First-principles data

At the DFT (r2SCAN) level, HfTaN3 [Pnma, #62] shows a density of 12.74 g/cm³, an energy above competing phases of 87 meV/atom, a cohesive energy of 7.20 eV/atom and a states at Fermi level of 0.07 per eV per atom.

According to r2SCAN+rVV10, Y6Ni2Cu [P-62m, #189] has a net moment of 0.00 μB per atom.

According to DFT (r2SCAN), Y8WNi8Bi7 [F-43m] has an energy of formation of -0.57 eV per atom.

According to DFT (r2SCAN), Ir2Zn5 [C2/c, #15] has a density of 12.06 g/cm³, an energy above competing phases of 54 meV/atom, a cohesive energy of 3.33 eV/atom and a states at Fermi level of 0.20 per eV per atom.

According to DFT (r2SCAN), Cu32F [P-43m] (no spin) has a volume of 11.6 Å³ per atom.

At the HSE06+D3 level, BaGa2GeS6 [P1, #1] shows a calculated band gap of 3.68 eV. In experiments on BaGa2GeS6 (trigonal, R3), the band gap is 3.23 eV.

According to r2SCAN+rVV10, PtMo7Se16 [P1, #1] has a bulk modulus of 46 GPa.

At the DFT (r2SCAN) level, the (001) surface of Cu2NiO3 [Pmmn] shows an adsorption energy of H2O by r2SCAN of -0.75 eV, an adsorption energy of NH3 by r2SCAN of -1.04 eV and an adsorption energy of H2O less that of NH3 by r2SCAN of 0.288 eV.

At the r2SCAN, against HSE06's band edges level, O vacancy in Li2TaNbO6 [R3] shows a O vacancy's donor level below the conduction-band bottom of 0.71 eV and a defect's deepest level, from the nearer band edge of 0.93 eV.

At the DFT (r2SCAN) level, the (10-14) surface of La4ZrN4 [R-3m] (remark: perhaps lowered by a distortion) shows a surface energy of 0.72 J/m².

According to a hydrogen-like model (on r2SCAN+rVV10's band mass), interstitial Zn in Bi4As2S3 [P-3m1] (remark: a hydrogen-like estimate) has a defect's donor level, below the conduction-band bottom of 0.00 eV and a defect's deepest level, from the nearer band edge of 0.00 eV.

According to DFT (r2SCAN), ordered Mg0.5Hg0.25Zn0.25Te0.0625S0.9375 (51-1) [Cm, #8] has a surface energy of 0.48 J/m².

At the r2SCAN+U level, Cu4Mo5O17 [P-1, #2] shows a density of 5.34 g/cm³ and an energy above competing phases of 23 meV/atom.

At the DFT (r2SCAN) level, Ba4TiN4 [P-1, #2] shows a mean surface energy of the equilibrium shape of 0.53 J/m², a share of the equilibrium shape on its main form of face of 24 %, a flatness of the equilibrium shape of 1.23, an elongation of the equilibrium shape of 1.222, a sphericity of the equilibrium shape of 0.89 and a formation energy of a 5 nm particle of -0.928 eV per atom.

According to r2SCAN+D4, AlB15Se16 [Cm] has a net moment of 0.00 μB per atom.

According to HSE06 with spin-orbit coupling where it matters, at 300 K, Ga2SiSe [I-42d, #122] has a density-of-states mass of the holes in HSE06 of 0.66 mₑ.

According to the study of a defect in DD-RSH-CAM (with r2SCAN+rVV10's lattice and size correction), a Br interstitial in S8O [Pca21, #29] has a defect's donor level by DD-RSH-CAM, below the conduction-band bottom of 2.19 eV, a defect's acceptor level by DD-RSH-CAM, above the valence-band top of 2.25 eV and a defect's deepest level by DD-RSH-CAM, from the nearer band edge of 2.19 eV.

According to DFT (r2SCAN), Pr3Si2S8Br [C2/c] (remark: 4f moments left out) has a net moment of 0.00 μB per atom.

According to r2SCAN+rVV10, ScHf3Si4 [Pm, #6] has an energy of formation of -0.87 eV per atom.

According to HSE06+D3, Sr3Bi2Se6 [R-3m, #166] has a net moment of 0.00 μB per atom.

At the DFT (r2SCAN) level, ZrPtGa (11-22) [P-62c, #190] shows an adsorption energy of H by r2SCAN of -0.83 eV, an adsorption energy of S by r2SCAN of -2.765 eV and an adsorption energy of H less that of S by r2SCAN of 1.94 eV.

At the HSEsol level, Tl8ZnSn7P8S32 [P1, #1] shows an energy of formation of -0.45 eV per atom.

According to DFT (r2SCAN), Ho6Ni2Ga [Immm] has an energy of formation of -0.40 eV per atom.

At the hybrid DFT (HSE06) level, KNdO2 [R-3m, #166] (remark: 4f levels left out) shows a calculated least direct gap of 5.23 eV.